Simulation summary

[r²SCAN+rVV10] LiAl3P2Te2 (P-4m2): incompressibility = 53 GPa
[r²SCAN+rVV10] ordered Mg0.25Zn0.75Te (I-42m): incompressibility = 48 GPa